[BEEF-vdW] ordered MoGe₀.₅Si₁.₅ [P4mm, no. 99]: formation energy = -0.36 eV/atom
[GGA-PBEsol] cadmium tin arsenide (CdSnAs₂) [P4̄m2, no. 115]: formation energy = -0.06 eV/atom [measured: CdSnAs2 (I-42d): formation enthalpy -60.7 kJ/mol]
[rVV10] Li₂RuBr₆ [R3̄, no. 148]: formation energy = -1.12 eV/atom
[GGA-PBEsol] Lu2O3 [Pnma]: formation energy = -3.52 eV/atom [measured: Lu2O3 (Ia-3): formation enthalpy -1878.2 kJ/mol, or -3.8932 eV/atom (298.15 K)]
[r²SCAN+SOC] ZrZnInAl [Pmmm, no. 47]: formation energy = -0.41 eV/atom
[GGA-PBEsol] Ta₆AlSn [Pm3̄, no. 200]: formation energy = -0.09 eV/atom
[DFT-LDA] Pt₈B₃C [P4/mmm, no. 123] (remark: doubtful: it includes the strain energy of another functional's geometry): formation energy = 0.19 eV/atom
[HSE] Sr₂P [Pnnm, no. 58]: formation energy = -0.90 eV/atom
[MACE-MPA-0 (machine-learned potential)] Mg₁₀GdY [C2/m, no. 12]: formation energy = -0.04 eV/atom
[WC] CsAu₃Se₂ [P3̄m1, no. 164] (remark: doubtful: it includes the strain energy of another functional's geometry): formation energy = -0.37 eV/atom
[HSE] YAu4Ag2 [I4/mmm]: formation energy = -0.39 eV/atom
[WC] Cu₂ZnSnS₃Se [P1, no. 1] (remark: doubtful: it includes the strain energy of another functional's geometry): formation energy = -0.46 eV/atom
[r²SCAN] K3Al2GaSb3H3 [Cm]: formation energy = -0.44 eV/atom
[r²SCAN] TiCu₂Si [F4̄3m, no. 216]: formation energy = -0.18 eV/atom
[DFT-LDA] NbVN₂ [Pmc2₁, no. 26] (remark: doubtful: it includes the strain energy of another functional's geometry): formation energy = -1.77 eV/atom
[HSE] HfRuCuSi2 [I-4m2]: formation energy = -0.60 eV/atom
[PET-OMat-S (machine-learned potential)] Mg₂Pd₃Sb [P3̄m1, no. 164]: formation energy = -0.65 eV/atom
[HSE] MgZnSn₂Se₃Te [Cm, no. 8]: formation energy = -0.61 eV/atom
[GGA-PBEsol] SrCaPd₂Au₈ [Imm2, no. 44]: formation energy = -0.46 eV/atom
[GGA-PBEsol] CaYPd₆Au₄ [Immm, no. 71]: formation energy = -0.48 eV/atom
[PET-OMat-S (machine-learned potential)] ZrPt6Si4 [P-6m2]: formation energy = -0.77 eV/atom
[GGA-PBEsol] CaPt2Zn3 [P6/mmm]: formation energy = -0.63 eV/atom
[BEEF-vdW] HfZr₂VN₄ [Pmmm, no. 47] (remark: doubtful): formation energy = -1.44 eV/atom
[HSE] CoPt [Pmma, no. 51]: formation energy = -0.46 eV/atom [measured: CoPt (P4/mmm): formation enthalpy -26.8 kJ/mol (ordered)]